NiGeO3 [R32, #155], R32 chemical order, 75% hetero-pairs by r2SCAN+rVV10 => largest local magnetic moment (spin contribution) 1.667 μ_B